First-principles data

| Formula | Symmetry | System | Theory | Remark | Zn 2p binding energy shift with respect to the pristine bulk [eV] |
|---|---|---|---|---|---|
| monoclinic indium gallium zinc oxide (InGaZnO4) | P2/m, monoclinic | substitutional platinum impurity at the gallium site, Ga and Zn ordered in rows, charge -1, atom: Zn with 5 O at 1.89 to 2.45 Å, 3.7 Å from the defect | PBEsol ΔSCF on r2SCAN geometries | such values missed their lab check, which had only other elements | -0.57 |